Calculated properties

[r2SCAN+rVV10 with HSE06 band edges] YSb (100) contact on K3Sb (0001) (remark: this method failed a lab check: a barrier's change between two metals on one substrate): ΦBn = 0.643 eV, ΦBp = 0.226 eV
[r2SCAN+rVV10 with HSE06 band edges] Pd (111) deposited on Sr-terminated orthorhombic perovskite-type SrHfO3 (010): ΦBn = 3.14 eV
[r2SCAN+rVV10 with HSE06 band edges] Ru5Si3 (110) contact on CaI2 (0001) (remark: this method failed a lab check: a barrier's change between two metals on one substrate): ΦBn = 1.70 eV, ΦBp = 2.57 eV
[r2SCAN+rVV10 with HSE06 band edges] Ta2N (10-10) contact on FeP2 (010) (remark: this method failed a lab check: a barrier's change between two metals on one substrate): ΦBn = 0.296 eV, ΦBp = 1.32 eV
[r2SCAN+rVV10 with HSE06 band edges] Ru5Si3 (100) contact on Ge (100), lattice match 3 (remark: this method failed a lab check: a barrier's change between two metals on one substrate): ΦBn = 0.719 eV, ΦBp = -0.0477 eV
[r2SCAN+rVV10 with HSE06 band edges] Os (10-10) contact on Si (100) (remark: this method failed a lab check: a barrier's change between two metals on one substrate): ΦBn = 0.561 eV, ΦBp = 0.555 eV; vs lab value: Os on Si: Schottky barrier for electrons = 0.7 eV (300 K, n-type; average where reported values spread)
[r2SCAN+rVV10 with HSE06 band edges] Ti3AlC (100) contact on Zn3P2 (001) (remark: this method failed a lab check: a barrier's change between two metals on one substrate): ΦBn = 0.177 eV, ΦBp = 0.994 eV
[r2SCAN+rVV10 with HSE06 band edges] Ti (0001) contact on WSe2 (0001) (remark: this method failed a lab check: a barrier's change between two metals on one substrate): ΦBn = 0.671 eV, ΦBp = 0.744 eV